Computed values

Formula & System & Method & Remark & Infrared intensity per cell for polarization perpendicular to the surface [km/mol] \\
\hline
(2×1)-reconstructed Si(100) surface with each dimer atom capped by a single H & band of the rock of CH3 bonded to N (mixed with the rock of CH3 bonded to C; the higher in wavenumber of 2 such; one mode per cell) at the reacting site after the step Si-H* + Hf(NEtMe)4 → Si-NEtMe* + HfH(NEtMe)3, 1.2 nm² surface cell & r²SCAN+rVV10 & not checked against measurements; this method's intensities are noisy on Si and Ge, and weak ones by twofold or more; the product may have lower forms & 4.4 \\
OH-terminated α-cristobalite SiO2(101) with 4.9 single Si-OH groups per nm² & band of the Si-Cl stretch of Cl bonded to Si (mixed with the skeletal bend at Si bonded to two C, Cl and O; one mode per cell) at the reacting site after the step O-H* + SiMe3Cl → O-SiMe2Cl* + CH4, 1.6 nm² surface cell & PBEsol & not checked against measurements; the product may have lower forms & 1.7 \\